We ran r2SCAN+rVV10 on a neutral Te monovacancy (VTe) in magnesium cadmium telluride (MgCd4Te5) [I-4, no. 82] (Te-rich) and found that its defect formation enthalpy ΔH_f is 2.80 eV.
When a neutral Co vacancy in VFeCoSi [F-43m] (Co-rich) is calculated with DFT-r2SCAN, the defect formation enthalpy ΔH_f is 0.94 eV.
When a neutral Cu monovacancy (VCu) in Zr-Cu-Ag compound ZrCu4Ag [F-43m, no. 216] (Cu-rich) is calculated with r2SCAN+rVV10, the defect formation enthalpy ΔH_f is 1.29 eV.
We ran DFT-r2SCAN on a neutral O monovacancy (VO) in wolframite-type nickel molybdate [P2/c, no. 13] (O-rich) and found that its defect formation enthalpy ΔH_f is 4.21 eV.
We ran DFT-r2SCAN on a neutral O monovacancy (VO) in Bi2GeO5 [Cmc2_1, no. 36] (O-rich) and found that its defect formation enthalpy ΔH_f is 3.13 eV.
We ran DFT-r2SCAN on a neutral Pd monovacancy (VPd) in sodium palladium silicide (NaPd3Si2) [Imm2, no. 44] (Pd-rich) and found that its defect formation enthalpy ΔH_f is 1.66 eV.
We ran DFT-r2SCAN on a neutral Te monovacancy (VTe) in Sc4SiTe3 [P2/c, no. 13] (Te-rich) and found that its defect formation enthalpy ΔH_f is 3.90 eV.
We ran DFT-r2SCAN on a neutral Se monovacancy (VSe) in Zn6GeSi2Se12 [I-42m, no. 121] (Se-rich) and found that its defect formation enthalpy ΔH_f is 2.20 eV.
When a neutral N vacancy in Ti4VN4 [I4/m] (N-rich) is calculated with DFT-r2SCAN, the defect formation enthalpy ΔH_f is 3.62 eV.
When a neutral Cd monovacancy (VCd) in cadmium pyroborate (Cd2B2O5) [P-1, no. 2] (Cd-rich) is calculated with DFT-r2SCAN, the defect formation enthalpy ΔH_f is 6.11 eV.
We ran DFT-r2SCAN on a neutral Cu monovacancy (VCu) in copper aluminum sulfide (CuAl2S4) [Fd-3m, no. 227] (Cu-rich) and found that its defect formation enthalpy ΔH_f is 2.27 eV.
We ran DFT-r2SCAN on a neutral N monovacancy (VN) in scandium zinc nitride (Sc3ZnN) [R-3c, no. 167] (N-rich) and found that its defect formation enthalpy ΔH_f is 5.01 eV.
We ran r2SCAN+rVV10 on a neutral Te monovacancy (VTe) in sodium thulium telluride (NaTmTe2) [R-3m, no. 166] (Te-rich) and found that its defect formation enthalpy ΔH_f is 4.45 eV.
When a neutral O vacancy in ZnNiGeO4 [P4122] (O-rich) is calculated with r2SCAN+U, the defect formation enthalpy ΔH_f is 5.01 eV.
We ran DFT-r2SCAN on a neutral Sr vacancy in SrPdIn2 [Cmcm] (Sr-rich) and found that its defect formation enthalpy ΔH_f is 2.43 eV.
We ran DFT-r2SCAN on a neutral N vacancy in Ga2Hf5N3 [R-3m] (N-rich) and found that its defect formation enthalpy ΔH_f is 3.93 eV.
We ran HSE06+D3 on a neutral Se monovacancy (VSe) in InSb3Se6 [P2_1/m, no. 11] (Se-rich) and found that its defect formation enthalpy ΔH_f is 1.65 eV.
When a neutral Y vacancy in YNi3 [R-3m] (Y-rich) is calculated with DFT-r2SCAN, the defect formation enthalpy ΔH_f is 1.96 eV.
When a neutral Cu monovacancy (VCu) in Cu2Ga2Te3S [C2, no. 5] (Cu-rich) is calculated with r2SCAN+rVV10, the defect formation enthalpy ΔH_f is 0.17 eV.
When a neutral Se monovacancy (VSe) in rubidium bismuth selenide (Rb2Bi4Se7) [P2_1/m, no. 11] (Se-rich) is calculated with r2SCAN+rVV10, the defect formation enthalpy ΔH_f is 1.91 eV.
We ran DFT-r2SCAN on a neutral O monovacancy (VO) in barium niobium oxide (Ba4Nb3O10) [I4/mmm, no. 139] (O-rich) and found that its defect formation enthalpy ΔH_f is 6.43 eV.
We ran DFT-r2SCAN on a neutral O monovacancy (VO) in iron tantalum oxide (Fe4Ta2O9) [P-1, no. 2] (O-rich) and found that its defect formation enthalpy ΔH_f is 5.20 eV.
We ran DFT-r2SCAN on a neutral Zn monovacancy (VZn) in magnesium zinc sulfide (MgZn3S4) [P-43m, no. 215] (Zn-rich) and found that its defect formation enthalpy ΔH_f is 4.90 eV.
We ran DFT-r2SCAN on a neutral O monovacancy (v(O)) in lithium vanadium oxide (LiV2O4) [Fd-3m, no. 227] (O-rich) and found that its defect formation enthalpy ΔH_f is 4.83 eV.
We ran DFT-r2SCAN on a neutral Cu monovacancy (VCu) in CuAlTeS [Cc, no. 9] (Cu-rich) and found that its defect formation enthalpy ΔH_f is 0.33 eV.
We ran DFT-r2SCAN on a neutral S vacancy in Sc3InS6 [R3] (S-rich) and found that its defect formation enthalpy ΔH_f is 2.72 eV.
When a neutral Cd monovacancy (VCd) in chalcopyrite cadmium silicon arsenide (Cd-rich) is calculated with r2SCAN+rVV10, the defect formation enthalpy ΔH_f is 2.25 eV.
When a neutral As monovacancy (VAs) in iron arsenic sulfide (FeAsS) [P2_1/c, no. 14] (As-rich) is calculated with DFT-r2SCAN, the defect formation enthalpy ΔH_f is 2.52 eV.
We ran DFT-r2SCAN on a neutral Ge vacancy in BaGe4O9 [P321] (Ge-rich) and found that its defect formation enthalpy ΔH_f is 8.73 eV.
We ran DFT-r2SCAN on a neutral O monovacancy (VO) in barium lanthanum oxide (Ba3LaO4) [C2/m, no. 12] (O-rich) and found that its defect formation enthalpy ΔH_f is 6.74 eV.
When a neutral O vacancy in InTaO4 [Pbcn] (O-rich) is calculated with DFT-r2SCAN, the defect formation enthalpy ΔH_f is 4.62 eV.
We ran DFT-r2SCAN on a neutral Te monovacancy (VTe) in GeSiTe3 [P-31m, no. 162] (Te-rich) and found that its defect formation enthalpy ΔH_f is 1.18 eV.